{"formula": "NbCoGa", "sg": "P6̄2m, No. 189", "xc": "r2SCAN meta-GGA", "R at λ = 450 nm [%]": 57, "R at λ = 550 nm [%]": 58, "R at λ = 633 nm [%]": 57, "R at λ = 650 nm [%]": 58}